DFT results

When Pt6Al8Si [#148] (at the lattice parameters of Pt6Ga8Si) is calculated with r2SCAN, the electronic DOS in a window of about ±0.4 eV centered on the Fermi energy is 0.178 states/eV per atom.